Computed values

Compound	Space group	Case	Functional	Remark	Mean phonon-defect scattering rate τ⁻¹ at 2 THz from the force-constant perturbation VK alone [ns⁻¹]	Mean phonon-defect scattering rate τ⁻¹ at 3 THz from the force-constant perturbation VK alone [ns⁻¹]	Mean phonon-defect scattering rate τ⁻¹ at 4 THz from the force-constant perturbation VK alone [ns⁻¹]	Mean phonon-defect scattering rate τ⁻¹ at 6 THz from the force-constant perturbation VK alone [ns⁻¹]	Mean phonon-defect scattering rate τ⁻¹ at 8 THz from the force-constant perturbation VK alone [ns⁻¹]	Mean phonon-defect scattering rate τ⁻¹ at 12 THz from the force-constant perturbation VK alone [ns⁻¹]
4H-SiC	P63mc	Cd on Si's site, 4H polytype, hexagonal (h) Si site, charge -2, no free-carrier scattering, 1e20 defects/cm³	PBEsol (partly with r2SCAN force constants) + T-matrix and Boltzmann transport	the same calculation in r2SCAN missed its lab check on dopants that give free carriers; the defect's scattering is probably a little low; from a small supercell, whose images affect the defect strongly	0.085	0.47	1.9	38	120	73